Calculated properties

According to rev-vdW-DF2, HfH(cyclo[CCHCHCHCH])(NH) adsorbed on Hf/N-terminated HfN(100) (remark: this method missed its lab check) has a formation energy taking Hf(s), CH4(g), NH3(g) and H2(g) as the reference states of 2.03 eV. At the rev-vdW-DF2 level, SiF/Pt(111) (remark: this method missed its lab check) shows a formation energy E_f with respect to gaseous HF, SiH4 and H2 of -3.53 eV. At the HSE level, interstitial Cl in amorphous In-Ga-Zn oxide (In:Ga:Zn = 5:1:6) (at a site where it rests at charge -1 as a chloride ion, with Cl bonded to Zn at 2.42 Å, Ga at 2.63 Å, Zn at 2.79 Å, In at 2.84 Å, Fermi level at the conduction band minimum, against ½Cl2) (remark: a learned potential made the glass; not checked against measurements; one site in one model) shows a formation energy of the defect in the -1 charge state of -0.86 eV. At the r2SCAN+rVV10//rev-vdW-DF2 level, NH2 on Ir(111) with 9.7 preadsorbed O atoms per nm² (lateral cell area: 1.03 nm²) (remark: the same calculation in rev-vdW-DF2 missed its lab check on clean surfaces; the layer rearranges into a higher form than its reference, and a lower one may exist; the search may have missed a lower arrangement of the layer) shows a ΔEf [NH3(g)/H2(g) reference] of 0.21 eV and a change in adsorbate binding energy from the clean surface (positive = weakened, negative = strengthened) of 0.82 eV. At the HISS level, N-doped amorphous In-Ga-O (one N_O, In:Ga = 1:5) (on a threefold O site with Ga neighbors at 1.84, 1.85 and 2.14 Å in the pristine host, Fermi energy at the conduction band edge, with respect to ½N2 and ½O2) (remark: a learned potential made the glass; not checked against measurements, and a related check on crystals missed; a single hole may be bound too weakly; one site in one model) shows a formation energy of the defect in the 0 charge state of 4.48 eV. At the rev-vdW-DF2 level, CH3C(CH)C(CH2)CH3* on Al/Ru-terminated RuAl(110) (remark: this method missed its lab check) shows a ΔEf [CH4(g)/H2(g) reference] of 4.13 eV. At the optB88-vdW//rev-vdW-DF2 level, BH2 on Ru(10-15) with 2.4 Me-amd nm⁻² preadsorbed (1.69 nm² cell, Me-amd: N,N'-dimethylacetamidinate) (remark: the same calculation in rev-vdW-DF2 missed its lab check on clean surfaces) shows a ΔEf [BH3(g)/H2(g) reference] of -2.13 eV. At the optB88-vdW//rev-vdW-DF2 level, SiH2I on Co/Si-terminated CoSi(100) with 3.4 preadsorbed CH2CHCH2 per nm² (lateral cell area: 1.17 nm²) (remark: the same calculation in rev-vdW-DF2 missed its lab check on clean surfaces; the layer rearranges into a higher form than its reference, and a lower one may exist) shows a formation energy E_f with respect to gaseous SiH4, HI and H2 of -1.98 eV and a change in adsorbate binding energy from the clean surface (positive = weakened, negative = strengthened) of 0.56 eV. According to RPBE//rev-vdW-DF2, Al(acac)Cl adsorbed on Al/Cu-terminated θ-CuAl2(101) (acac: acetylacetonate) (remark: the same calculation in rev-vdW-DF2 missed its lab check) has a reaction energy of formation from solid aluminum and the gases CH4, H2O, HCl and H2 of 3.68 eV. At the r2SCAN+rVV10//rev-vdW-DF2 level, Ti(CH3CH(CH3)O)3 adsorbed on Si/Ti-terminated C54-TiSi2(131) (axes a < b < c) (remark: the same calculation in rev-vdW-DF2 missed its lab check) shows a formation energy taking Ti(s), CH4(g), H2O(g) and H2(g) as the reference states of -0.71 eV. According to rev-vdW-DF2, Pt(CO) adsorbed on Si-terminated PtSi(011) (axes b < a < c) carrying 12.7 preadsorbed Pt per nm² (lateral cell area: 1.58 nm²) (remark: this method missed its lab check on clean surfaces; the surface itself rearranges; the layer rearranges into a lower form than its reference; the layer is metastable) has a formation energy taking Pt(s), CH4(g), H2O(g) and H2(g) as the reference states of 1.07 eV and a change in adsorbate binding energy from the clean surface (positive = weakened, negative = strengthened) of -0.12 eV. According to RPBE//rev-vdW-DF2, the cyclic fragment cyclo[CH2CH2CHCHCH] adsorbed at the Al/Cu-terminated (001) facet of η2-CuAl, with b < c < a (remark: the same calculation in rev-vdW-DF2 missed its lab check) has a ΔEf [CH4(g)/H2(g) reference] of 5.54 eV. At the optB88-vdW//rev-vdW-DF2 level, CH2OH adsorbed on Mo(110) with a precoverage of 2.9 (CH3)3CN nm⁻² (lateral cell area: 1.75 nm²) (remark: the same calculation in rev-vdW-DF2 missed its lab check on clean surfaces) shows a formation energy E_f with respect to gaseous CH4, H2O and H2 of 0.73 eV. At the r²SCAN level, the O interstitial at the SiO2/Si0.75Ge0.25(001) interface (Si0.75Ge0.25 strained to Si) (1.7 Å into the Si0.75Ge0.25 from interface 1, bonded to 3 Si at charge +2, bonded to 2 Si at charge 0, Fermi level at the VBM of Si0.75Ge0.25, against O2 molecules) (remark: one site in one model; its rebonding leaves an atom further out short of a bond; not checked against measurements) shows a formation energy, charge state +1 of -2.95 eV. According to RPBE//rev-vdW-DF2, atomic W adsorbed on Si-terminated tetragonal WSi2(112) precovered with 14.5 O per nm² (1.24 nm² cell) (remark: the same calculation in rev-vdW-DF2 missed its lab check on clean surfaces; the surface itself rearranges; the layer rearranges into a higher form than its reference, and a lower one may exist; an adsorbed state may be short-lived; the layer has a lower arrangement that the search missed; may include a further rebuilding of the surface) has a formation energy referenced to solid W of 0.96 eV and a change in adsorbate binding energy from the clean surface (positive = weakened, negative = strengthened) of -0.34 eV. At the RPBE//rev-vdW-DF2 level, H* on Si-terminated NiSi2(111) with I preadsorbed at a coverage of 6.1 nm⁻² (lateral cell area: 1.15 nm²) (remark: the same calculation in rev-vdW-DF2 missed its lab check on clean surfaces) shows an E_form (ref. H2(g)) of -0.12 eV and a change in adsorbate binding energy from the clean surface (positive = weakened, negative = strengthened) of 0.10 eV.